Within r²SCAN on HSE06 geometries, B_{Si}-V_{Si} in zinc-blende SiGe (an ordered alloy, charge 0, spin 1/2, about Cs symmetry, nucleus: Si with 4 Ge at 2.40 to 2.41 Å, 6.11 Å from the atom with the most spin, mean of 2 alike) (remark: the isotropic part lacks core polarization) is found to have an isotropic hyperfine interaction with the ²⁹Si nucleus of -13.5 MHz and an anisotropic HF interaction constant b for ²⁹Si (defined by A∥ = a + 2b) of -2.43 MHz.
the reaction CH3C* → CH2C* + H* on Si-terminated PtSi(011) (axes b < a < c) was studied in rev-vdW-DF2 (remark: this method missed its lab check; the surface itself rearranges), where its intrinsic activation energy of the surface step, from the adsorbed reactant equals 0.90 eV.
The reaction [C4H7O]* + Mo(NtBu)2(NMe2)2 → NMe2* + [C4H7O]Mo(NtBu)2(NMe2)* (Mo(NtBu)2(NMe2)2 = bis(tert-butylimido)bis(dimethylamido)molybdenum) at a full inhibitor layer of butanal (bound by butanal → C4H7O* + ½ H2; 5.6 per nm²), less one molecule per cell, on bare TiN(100) surface (1.78 nm² surface unit cell, gas-phase pressure of 10 Pa) was studied in transition-state theory on r²SCAN+rVV10 (remark: not checked against measurements; an unconfirmed saddle; with estimated vibrations), where its Arrhenius activation energy of the surface reaction starting from the adsorbed state at 250 °C equals 2.01 eV, its log10(A / s⁻¹) for the reaction from the adsorbed state at 250 °C equals 8.6, its log10(k/s⁻¹) from the adsorbed state at 250 °C equals -10.8 and its log10 of the probability of reaction per gas-surface collision at 250 °C equals -23.6.
Within ωB97X-D3(BJ), gaseous ZnMe(OMe)⁻ (doublet, anion of: methoxo(methyl)zinc) (remark: the ion is at best metastable) is found to have a vibrational zero-point energy of 2.018 eV.
A surface O atom (bonded to Si, and to O of the adsorbate; 0.5 Å below the adsorbate-free surface's top heavy atom) beside adsorbed atomic O on dried a-SiO2 slab with a free OH coverage of 1.4 nm⁻² and strained Si exposed at the surface (at a coverage of 0.69/nm²) was studied in r²SCAN+rVV10 (remark: one small patch, and a learned potential made the glass; the surface is metastable, as it has a lower form; a bond of the surface opens), where its interatomic distance between bonded O and Si atoms equals 1.68 Å and its O–O bond distance to the adsorbed species equals 1.49 Å.
a Ga dangling bond with two As and one O back-bond near the Al2O3/Ga-terminated GaAs(001) interface (0.8 Å into the GaAs from interface 1, the upper cation-terminated (001) face of GaAs against Al2O3, total charge 0, reaction: Ga• + H2O → Ga-OH + H) was studied in LC-ωPBE (remark: one path at one site in one model; the released atom ends up bonded, not free; an end point may not be fully relaxed; more than one step, with one saddle converged; not checked against measurements), where its energy of the transition state with respect to the neutral dangling bond plus free H2O equals 0.44 eV.
Within PBEsol on r²SCAN geometries, vacancy-assisted Co migration in TiB2 (P6/mmm, No. 191) (Ti-site substitutional–vacancy pair, vacancy also on the Ti site) (remark: not checked against measurements; activation energies built on it missed their lab check) is found to have an E_m in the (001) plane of 5.19 eV, an upper bound on the migration barrier for three-dimensional diffusion of 8.81 eV and a maximum saddle-point energy of the dopant-moving jumps, with the lowest dopant–vacancy pair as zero of 2.57 eV.
Within HSE06, F_{O}-N_{O} in InGaZnO4 (P2/m, No. 10) (Ga and Zn ordered in rows, charge +1, spin 1/2, on the O site with 2 Ga and 2 Zn at a mean 2.03 Å and the O site with 3 In and 1 Zn at a mean 2.12 Å, about Cs symmetry, nucleus: Zn with 4 O at 1.94 to 2.02 Å, 2.57 Å from the atom with the most spin) is found to have a ⁶⁷Zn quadrupolar coupling constant C_Q of 8.76 MHz, an EFG asymmetry parameter η of 0.64, a local spin population from Voronoi analysis of 0.015 electrons, an integrated s spin density inside the atomic PAW sphere of -0.003 electrons, an integrated p spin density inside the atomic PAW sphere of -0.002 electrons and a d-projected spin magnetization within the atom's PAW sphere of 0.014 electrons.
the gas-phase dissociative electron attachment e⁻ + TaCl2Br2 → TaClBr2 + Cl⁻ was studied in PBE0-D3(BJ)//ωB97X-D3(BJ) (remark: not checked against measurements; a ground state's spin is unsure), where its E_th (thermochemical, 0 K) equals 0.94 eV.
Within HSE06 on r²SCAN+rVV10 geometries, an unsupported (110) nanosheet comprising 8 cationic layers of m-ZrO2 (P21/c) (uncapped, biaxial strain: +1.5%) (remark: not checked against measurements) is found to have a specific surface energy (mean of both faces, relative to the equally strained crystal) of 1.33 J/m², a formation energy from unstrained monoclinic (P21/c) bulk of 426.2 meV per cation, an E_bulk(parent crystal, same strain) − E_bulk(monoclinic P21/c, unstrained) of 13.6 meV per cation and a magnitude of the vacuum potential step across the slab of 0.00 eV.
Within transition-state theory on CCSD(T)//PBE0-D3(BJ), the gas-phase reaction GeMe3(vinyl) → GeHMe3 + C2H2 (remark: not checked against measurements) is found to have a common logarithm of the unimolecular rate coefficient in the high-pressure limit (s⁻¹), 200 °C of -27.0, a common logarithm of the unimolecular rate coefficient in the high-pressure limit (s⁻¹), 300 °C of -19.9 and a common logarithm of the unimolecular rate coefficient in the high-pressure limit (s⁻¹), 400 °C of -14.9.
Methoxo(methyl)bis(methylcyclopentadienyl)hafnium adsorbed on a full inhibitor layer of trimethoxy(propyl)silane (bound by Si(nPr)(OMe)3 → SiC6H15O3* + ½ H2; 1.9 per nm²), less one molecule per cell, on bare ruthenium(0001) (slab cell with a surface area of 1.57 nm²) was studied in transition-state theory on rev-vdW-DF2//r²SCAN+rVV10 (remark: not checked against measurements; with estimated vibrations), where its Arrhenius activation energy of molecular desorption at 250 °C equals 1.55 eV, its log10 of the rate coefficient for molecular desorption in s⁻¹ at 150 °C equals 2.9, its log10 of the rate coefficient for molecular desorption in s⁻¹ at 250 °C equals 6.5 and its log10 of the rate coefficient for molecular desorption in s⁻¹ at 350 °C equals 8.8.
Within r²SCAN, a Ga atom (bonded to 5 O; 3.54 Å from the defect) at interstitial H (charge -1; as a hydroxyl; nearest metals In at 2.5 Å, In at 2.6 Å, In at 2.6 Å, Ga at 2.9 Å and In at 3.0 Å) in amorphous mixed oxide of indium, gallium and zinc in the atomic proportions 1:2:1 (remark: not checked against measurements; a learned potential made the glass; it may ionize in a larger cell; metals trap two of the electrons, and in HSE06 such forms are almost never as stable as charge +1; includes a lasting rearrangement of the glass; without the cell's charged background, about 0.2 eV higher per unit of positive charge; with the core hole its sign may differ) is found to have a ΔE_B(Ga 1s, initial state) with respect to the pristine-film Ga average of 0.09 eV and an initial-state gallium 1s core-electron binding energy minus that of the same atom without the defect of -0.02 eV.
Within RPBE + transition-state theory with r²SCAN vibrations, Al3V (I4/mmm, No. 139) (0.2 at% V above stoichiometry, D0_22 (tI8) polymorph) (remark: the same calculation in r2SCAN missed its lab check on diffusion in compounds; a lower path may exist) is found to have an activation energy for net-transport (non-tracer) diffusion of Al in the basal plane at 300 °C of 2.02 eV, a lg(D_⊥c/(cm²/s)) of Al, net-transport non-tracer diffusivity, T = 100 °C of -29.4, a lg(D_⊥c/(cm²/s)) of Al, net-transport non-tracer diffusivity, T = 300 °C of -19.8 and a lg(D_⊥c/(cm²/s)) of Al, net-transport non-tracer diffusivity, T = 400 °C of -17.2.
the electron-induced dipolar dissociation of gaseous PbCl3 into Cl⁻ and PbCl2⁺ was studied in r²SCAN-D4//ωB97X-D3(BJ) (remark: not checked against measurements), where its E_th (thermochemical, 0 K) equals 7.54 eV.
an individual Cl atom on the (110) surface of W was studied in transition-state theory on RPBE with r²SCAN+rVV10's prefactor (remark: the same calculation in r2SCAN+rVV10 missed its lab check on barriers), where its surface-diffusion hop rate per path, lowest-barrier direction, 25 °C equals 3e+10 s⁻¹ and its surface-diffusion hop rate per path, lowest-barrier direction, 100 °C equals 8.1e+10 s⁻¹.
AlH2Br adsorbed on Mo(110) was studied in detailed balance with unit sticking on r²SCAN+rVV10//rev-vdW-DF2 (remark: the same calculation in rev-vdW-DF2 missed its lab check on binding energies; some starts fell apart, so it may be short-lived), where its log10 of the desorption rate constant in s⁻¹ at 200 °C equals -19.6, its log10 of the desorption rate constant in s⁻¹ at 300 °C equals -13.3 and its log10 of the desorption rate constant in s⁻¹ at 400 °C equals -8.9.
F hopping between interstitial positions in cubic BN (path: the lowest for long-range travel, charge -1) was studied in HSE06 (remark: depends on the cell's size; not checked against measurements), where its lowest principal value of the migration dipole tensor, P_saddle − ⟨P_ground⟩ with the ground state averaged over its orientations (positive when it dilates the lattice) equals -19.2 eV, its intermediate principal value of the saddle-point elastic dipole tensor relative to the orientation-averaged ground state (positive = expansive) equals -14.2 eV and its largest principal value of the saddle-point elastic dipole tensor relative to the orientationally averaged ground-state dipole tensor (positive for lattice expansion) equals 47.3 eV.
Within LAK + Boltzmann transport with a constant mean free path, Pt2CuAl (P4/mmm, No. 123) (r2SCAN-relaxed structure) (remark: not checked against measurements) is found to have a relative resistivity change in a transverse magnetic field (orbital effect, averaged over three axes, B times mean free path of 100 T nm) of 1.7 %, a relative resistivity change in a transverse magnetic field (orbital effect, averaged over three axes, B times mean free path of 1000 T nm) of 58 %, a longitudinal orbital MR (three-axis average, field × mean free path = 100 T nm) of 0.86 % and a longitudinal orbital MR (three-axis average, field × mean free path = 1000 T nm) of 22 %.
Within r²SCAN + T-matrix and Boltzmann transport, O on N's site in β-Si3N4 (P63/m) (2c (on the threefold axis) N site, charge -1, no free-carrier scattering, averaged over directions) (remark: this method missed its lab check on dopants that give free carriers; the defect's scattering is probably a little low; this method makes the pure crystal's conductivity far too high) is found to have a κ_lat(300 K) at a defect concentration of 1×10¹⁷ cm⁻³ of 205 W/m·K, a lattice thermal conductivity (LTC) with 1 × 10^18 defects/cm^3 at T = 300 K of 202 W/m·K, a phononic thermal conductivity at 300 K with 1 × 10¹⁹ defects per cubic centimetre of 182 W/m·K, a lattice contribution to the thermal conductivity at 300 K with 1 × 10²⁰ defects per cm³ of 113 W/m·K and a lattice part of the thermal conductivity at 300 K with 1 × 10²¹ defects per cm³ of 48.3 W/m·K.
Sb-for-Sn substitution in suspended single-layer SnSe with puckered (phosphorene-like) structure was studied in r²SCAN+rVV10 (remark: such values missed their lab check), where its (+/−) CTL above the VBM equals 0.89 eV, its (+/−) CTL below the CBM equals 0.50 eV and its absolute (+1/-1) transition level (vacuum level = 0) equals -3.76 eV.
Within r²SCAN, wurtzite AlN with Lu on 16.7% of the cation sites ((0001) film at -3% biaxial strain, one quasi-random Al40Lu8N48 cell) (remark: the same calculation in r2SCAN+rVV10 missed its lab check) is found to have a squared thickness-mode coupling factor k_t² of 3.6 %.
an H interstitial at the Σ5 (210)/[001] symmetric tilt GB in NiSi2 (fluorite structure) (1.30 nm² per solute atom) was studied in RPBE (remark: not checked against measurements), where its E_seg at the most stable site, relative to a bulk NiSi2 interstitial site (negative = bound) equals -1.22 eV.
MgCp2 adsorbed on bare α-Al2O3(0001) (not dissociated, surface concentration 0.73E14 cm-2) was studied in HSE06-D3//r²SCAN+rVV10 (remark: not checked against measurements; partly dissociated, with a bond stretched by over 18%), where its adsorption energy E_ads (negative = exothermic) equals -3.95 eV.